Compound	Space group	Case	Theory	Calculated band gap [eV]
Mo3 S2 Se2	C2/m, no. 12	using the Bi3Se2S2 cell parameters	GGA-PBEsol	0.0